Calculated properties

Ba2PdAuAl4 (Amm2)
functional: r²SCAN
width of hyperbolic range: 0.00 eV
mean interband ε2 from 800 to 2500 nm: 29